[r2SCAN] Na3Li3As2 (space group Cmce): incompressibility = 30 GPa
[r2SCAN+U] CrGaF6 (space group R32, no. 155): incompressibility = 43 GPa
[r2SCAN+rVV10] Cu2Ge3As2Te2 (space group Cmc21, no. 36): incompressibility = 66 GPa
[r2SCAN+rVV10] SnBaTl2Te4 (space group Pnma, no. 62): incompressibility = 21 GPa
[r2SCAN] Hf2Ac2O5S2 (space group I4/mmm, no. 139): incompressibility = 123 GPa
[PBEsol] PdBi2O4 (space group P4/ncc, no. 130): incompressibility = 58 GPa
[r2SCAN] Y3Gd4LaO8Te2F4 (space group P4mm, no. 99): incompressibility = 101 GPa
[r2SCAN] InPtTiLi (space group F-43m, no. 216): incompressibility = 134 GPa